Simulation summary

GGA-PBE run on TiWGe₂ (Pmm2) finished: mass per unit volume = 9.820 g cm⁻³, average nearest-neighbor distance = 2.674 angstrom, cell parameter a = 3.125 angstrom, length of lattice vector b = 4.117 angstrom, cell length c = 4.955 angstrom, avg. NN distance at the W site (12 neighbors) = 2.839 angstrom
GGA-PBE run on YInAlN₃ (P3m1) finished: mass per unit volume = 6.247 g cm⁻³, average nearest-neighbor distance = 2.256 angstrom, cell parameter a = 3.263 angstrom, cell length c = 7.863 angstrom, avg. NN distance at the In site (6 neighbors) = 2.347 angstrom
GGA-PBE run on cubic cesium lead fluoride (Pm3̄m), +1.5% biaxial strain parallel to (001) finished: mass per unit volume = 5.475 g cm⁻³, average nearest-neighbor distance = 2.664 angstrom, smallest first-neighbour distance of cesium = 3.480 angstrom, first-shell Cs bond distance (max.) = 3.517 angstrom, out-of-plane strain normal to (001) = -0.657 %; vs expt.: unstrained CsPbF3 (Pm-3m): density = 6 g/cm³
GGA-PBE run on cubic barium titanate, +3% biaxial strain parallel to (110) finished: mass per unit volume = 5.721 g cm⁻³, average nearest-neighbor distance = 2.187 angstrom, smallest first-neighbour distance of oxygen = 2.023 angstrom, first-shell O bond distance (max.) = 2.069 angstrom, out-of-plane strain normal to (110) = -1.588 %; vs expt.: unstrained BaTiO3 (cubic perovskite, Pm-3m): density = 6 g/cm³
GGA-PBE run on Ni₄In₇Sb (R3m) finished: mass per unit volume = 7.889 g cm⁻³, average nearest-neighbor distance = 2.672 angstrom, cell parameter a = 4.422 angstrom, cell length c = 43.28 angstrom, avg. NN distance at the Ni site (8 neighbors) = 2.708 angstrom
GGA-PBEsol run on MoAl₃ (I4/mmm) finished: mass per unit volume = 4.941 g cm⁻³, average nearest-neighbor distance = 2.671 angstrom, cell parameter a = 3.778 angstrom, cell length c = 8.332 angstrom, avg. NN distance at the Mo site (12 neighbors) = 2.765 angstrom
GGA-PBEsol run on VSiC₂ (P3m1) finished: mass per unit volume = 3.959 g cm⁻³, average nearest-neighbor distance = 1.897 angstrom, cell parameter a = 3.107 angstrom, cell length c = 10.34 angstrom, avg. NN distance at the V site (4 neighbors) = 1.938 angstrom
GGA-PBEsol run on IrPdNi₆Si₈ (Pm) finished: mass per unit volume = 7.263 g cm⁻³, average nearest-neighbor distance = 2.294 angstrom, cell parameter a = 5.209 angstrom, length of lattice vector b = 3.367 angstrom, cell length c = 11.41 angstrom, cell angle beta (conventional cell) = 90.15 °
GGA-PBEsol run on ZrV₂N₃ (Immm) finished: mass per unit volume = 6.739 g cm⁻³, average nearest-neighbor distance = 2.055 angstrom, cell parameter a = 2.986 angstrom, length of lattice vector b = 4.283 angstrom, cell length c = 9.058 angstrom, avg. NN distance at the V site (6 neighbors) = 2.107 angstrom
GGA-PBEsol run on KLaTi₂O₆ (Fm3̄m) finished: mass per unit volume = 5.228 g cm⁻³, average nearest-neighbor distance = 2.104 angstrom
GGA-PBEsol run on TlLi₃H₈N₄ (I4̄) finished: mass per unit volume = 2.915 g cm⁻³, average nearest-neighbor distance = 1.337 angstrom, cell parameter a = 5.018 angstrom, cell length c = 13.09 angstrom, avg. NN distance at the Tl site (14 neighbors) = 2.931 angstrom
LDA run on ordered Ge₀.₂₅Si₀.₇₅O₂ (C2) finished: mass per unit volume = 2.881 g cm⁻³, average nearest-neighbor distance = 1.623 angstrom, cell parameter a = 6.946 angstrom, length of lattice vector b = 6.934 angstrom, cell length c = 6.817 angstrom, cell angle beta (conventional cell) = 90.22 °
GGA-PBEsol run on Ga₃As₂N (Cc) finished: mass per unit volume = 5.703 g cm⁻³, average nearest-neighbor distance = 2.129 angstrom, cell parameter a = 6.428 angstrom, length of lattice vector b = 11.21 angstrom, cell length c = 6.356 angstrom, cell angle beta (conventional cell) = 108.4 °
GGA-PBEsol run on CdCoO2 (Pmc21) finished: mass per unit volume = 6.227 g cm⁻³, average nearest-neighbor distance = 1.996 angstrom, cell parameter a = 3.362 angstrom, length of lattice vector b = 5.820 angstrom, cell length c = 5.542 angstrom, avg. NN distance at the Co site (4 neighbors) = 1.932 angstrom
GGA-PBEsol run on BaSnSTe (Pmm2) finished: mass per unit volume = 5.196 g cm⁻³, average nearest-neighbor distance = 2.898 angstrom, length of lattice vector b = 5.719 angstrom, cell length c = 10.77 angstrom, d_avg (Sn site to first-shell neighbours) = 2.879 angstrom
GGA-PBEsol run on NaCdC₁₂ (P6/mmm) finished: mass per unit volume = 2.571 g cm⁻³, average nearest-neighbor distance = 1.680 angstrom, cell parameter a = 4.289 angstrom, avg. NN distance at the Na site (12 neighbors) = 2.680 angstrom
GGA-PBEsol run on ZrTi2 (I4/mmm) finished: mass per unit volume = 5.617 g cm⁻³, average nearest-neighbor distance = 2.797 angstrom, cell parameter a = 3.450 angstrom, cell length c = 9.289 angstrom, avg. NN distance at the Ti site (13 neighbors) = 3.041 angstrom
PBE+D3(BJ) run on vanadium disulfide (P3̄m1) finished: mass per unit volume = 3.995 g cm⁻³, average nearest-neighbor distance = 2.331 angstrom, cell parameter a = 3.138 angstrom, cell length c = 5.607 angstrom, avg. NN distance at the S site (3 neighbors) = 2.331 angstrom; vs expt.: a = 3.29, c = 5.66 Å (octahedral, metal-rich sample)
r²SCAN run on La2HfN2S2 (P-6m2) finished: mass per unit volume = 6.435 g cm⁻³, average nearest-neighbor distance = 2.489 angstrom, cell parameter a = 3.688 angstrom, cell length c = 12.02 angstrom, avg. NN distance at the Hf site (3 neighbors) = 2.129 angstrom
r²SCAN+D3(BJ) run on zirconium tetraiodide (P2/c) finished: mass per unit volume = 4.809 g cm⁻³, average nearest-neighbor distance = 2.781 angstrom, cell parameter a = 7.268 angstrom, length of lattice vector b = 8.458 angstrom, cell length c = 7.099 angstrom, cell angle beta (conventional cell) = 108.6 °; vs expt.: density = 4.793 g/cm³ (monoclinic)
GGA-PBE run on RbCuScN₂ (P4̄m2) finished: mass per unit volume = 3.883 g cm⁻³, average nearest-neighbor distance = 2.289 angstrom, cell parameter a = 3.855 angstrom, cell length c = 6.387 angstrom, avg. NN distance at the Sc site (4 neighbors) = 2.100 angstrom
GGA-PBEsol run on SnO2 (I-42d) finished: mass per unit volume = 3.796 g cm⁻³, average nearest-neighbor distance = 1.955 angstrom, cell parameter a = 5.791 angstrom, cell length c = 7.863 angstrom, avg. NN distance at the O site (2 neighbors) = 1.955 angstrom; vs expt.: SnO2 (tetragonal, P42/mnm): density = 6.9 g/cm³
r²SCAN run on ordered Sn₀.₂₅Si₀.₇₅O₂ (C2/m) finished: mass per unit volume = 5.217 g cm⁻³, average nearest-neighbor distance = 1.804 angstrom, cell parameter a = 8.559 angstrom, length of lattice vector b = 5.666 angstrom, cell length c = 4.347 angstrom, cell angle beta (conventional cell) = 91.71 °
LDA run on AgLaO2 (R-3m) finished: mass per unit volume = 7.962 g cm⁻³, average nearest-neighbor distance = 2.438 angstrom, cell parameter a = 3.697 angstrom, cell length c = 14.73 angstrom, avg. NN distance at the Ag site (6 neighbors) = 2.517 angstrom
GGA-PBEsol run on ordered Al₀.₅In₀.₅N (P2/m), P2/m ordering, 67% unlike pairs finished: mass per unit volume = 6.581 g cm⁻³, average nearest-neighbor distance = 2.142 angstrom, cell parameter a = 5.409 angstrom, length of lattice vector b = 3.110 angstrom, cell length c = 7.641 angstrom, cell angle beta (conventional cell) = 90.21 °
GGA-PBEsol run on Ga2PAs (P3m1) finished: mass per unit volume = 4.776 g cm⁻³, average nearest-neighbor distance = 2.382 angstrom, cell parameter a = 3.909 angstrom, cell length c = 6.446 angstrom, avg. NN distance at the Ga site (4 neighbors) = 2.402 angstrom
rVV10 run on TiPtS2Se2 (P2/m) finished: mass per unit volume = 6.028 g cm⁻³, average nearest-neighbor distance = 2.495 angstrom, cell parameter a = 5.848 angstrom, length of lattice vector b = 3.608 angstrom, cell length c = 6.083 angstrom, cell angle beta (conventional cell) = 93.64 °
GGA-PBEsol run on inverse perovskite Ti₃InC finished: mass per unit volume = 6.061 g cm⁻³, average nearest-neighbor distance = 2.274 angstrom, cell parameter a = 4.200 angstrom, avg. NN distance at the In site (12 neighbors) = 2.970 angstrom; vs expt.: a = 4.199 Å (perovskite)
GGA-PBE run on LaTiAsO₆ (P312) finished: mass per unit volume = 5.083 g cm⁻³, average nearest-neighbor distance = 1.946 angstrom, cell parameter a = 5.097 angstrom, cell length c = 5.194 angstrom, avg. NN distance at the As site (6 neighbors) = 1.868 angstrom
GGA-PBE run on AuMgPb₈ (C222) finished: mass per unit volume = 10.12 g cm⁻³, average nearest-neighbor distance = 3.014 angstrom, cell parameter a = 7.151 angstrom, length of lattice vector b = 12.01 angstrom, cell length c = 7.178 angstrom, avg. NN distance at the Mg site (8 neighbors) = 3.141 angstrom
LDA run on InSbSe₂ (I4/mcm) finished: mass per unit volume = 6.586 g cm⁻³, average nearest-neighbor distance = 2.890 angstrom, cell parameter a = 7.404 angstrom, cell length c = 7.258 angstrom, avg. NN distance at the Sb site (4 neighbors) = 2.778 angstrom
GGA-PBEsol run on ZrHf2N4 (R3m) finished: mass per unit volume = 9.097 g cm⁻³, average nearest-neighbor distance = 2.109 angstrom, cell parameter a = 6.378 angstrom, cell length c = 15.68 angstrom, d_avg (Hf site to first-shell neighbours) = 2.169 angstrom